{"compound": "LiCu3", "space_group": "Pm-3m", "system": "+2.4% shear strain between [110] and [001]", "method": "WC", "remark": "doubtful", "⟨vF⟩ [10⁵ m/s]": 7.311}